Calculated properties

Ti4Pt4Sn3Si in Pmm2
functional: r²SCAN
formation enthalpy: -0.96 eV per atom

Ta2WRu in Fm-3m
functional: AM05
formation enthalpy: -0.26 eV per atom

VCo3S4 in P-43m
functional: GGA-PBEsol
formation enthalpy: -0.61 eV per atom

Y2Zn6Sn in P-3m1
functional: r²SCAN+SOC
remark: doubtful: it includes the strain energy of another functional's geometry
formation enthalpy: -0.35 eV per atom

CrPdNi4 in F-43m
functional: RPA@PBEsol
remark: not the ground state; doubtful: it includes the strain energy of another functional's geometry
formation enthalpy: 0.08 eV per atom

La2Si3 in Imm2
functional: HSE
formation enthalpy: -0.71 eV per atom

Ca2Pt2CoNiP4 in C222
functional: PET-OMat-S (machine-learned potential)
formation enthalpy: -0.79 eV per atom

palmierite-type Ba3Nb2O8
functional: LDA
remark: doubtful: it includes the strain energy of another functional's geometry
formation enthalpy: -3.19 eV per atom

ordered Ta1.5Nb1.5C2 in Amm2
functional: GGA-PBEsol
formation enthalpy: -0.25 eV per atom

LaMoN3 in Pmc21
functional: r²SCAN+SOC
formation enthalpy: -1.09 eV per atom

Ag2Rh3Zn in P4/mmm
functional: GGA-PBEsol
formation enthalpy: 0.15 eV per atom

In5P4Sb in R3m
functional: mBEEF
remark: doubtful: it includes the strain energy of another functional's geometry
formation enthalpy: -0.25 eV per atom

CdTi2O5 in Cmcm
functional: HSE
formation enthalpy: -2.65 eV per atom

Ti2TaAl5 in Pmmm
functional: r²SCAN
formation enthalpy: -0.42 eV per atom

InAl2Ga2PAs4 in Cm
functional: vdW-DF-C09
remark: doubtful: it includes the strain energy of another functional's geometry
formation enthalpy: -0.36 eV per atom

MoSi2-type Ti2Zn in I4/mmm
functional: HSE
formation enthalpy: -0.17 eV per atom

Sr3In2SnGe in Imm2
functional: BLYP
formation enthalpy: -0.61 eV per atom

Ti2Te in P63/mmc
functional: LDA
formation enthalpy: -0.32 eV per atom

NbRuSi in P-6m2
functional: rMS-RPBEl
formation enthalpy: -0.56 eV per atom

SrPdAl3 in I4mm
functional: LDA
formation enthalpy: -0.57 eV per atom

SrAu2Te2 in P-3m1
functional: PET-MAD-S 1.6 (machine-learned potential)
remark: doubtful: it includes the strain energy of another functional's geometry
formation enthalpy: -0.76 eV per atom

Ca2PtAuP2 in P-6m2
functional: HSE
formation enthalpy: -1.08 eV per atom

Ga2SSe2 in Imm2
functional: r²SCAN
formation enthalpy: -0.73 eV per atom

RhCu2Al in P4/mmm
functional: MS2
formation enthalpy: -0.44 eV per atom

Mo8Al3B in P422
functional: LAK
remark: doubtful: it includes the strain energy of another functional's geometry
formation enthalpy: -0.04 eV per atom

Hf3Se4Te2 in C2/m
functional: r²SCAN+D3(BJ)
formation enthalpy: -1.35 eV per atom

Ag3PdCu2Sn2 in Amm2
functional: GGA-PBEsol
formation enthalpy: -0.07 eV per atom

Cu3BiSe4 in P-43m
functional: LDA
formation enthalpy: -0.14 eV per atom

BaCaSr4In2O2 in I4/mmm
functional: LDA
formation enthalpy: -1.50 eV per atom

Ru4PdSi5 in P4/mmm
functional: vdW-DF-C09
remark: doubtful: it includes the strain energy of another functional's geometry
formation enthalpy: -0.56 eV per atom

HfSi2GeS8 in Cmm2
functional: LDA
formation enthalpy: -0.64 eV per atom

LaCu in R-3m
functional: GGA-PBEsol
formation enthalpy: -0.09 eV per atom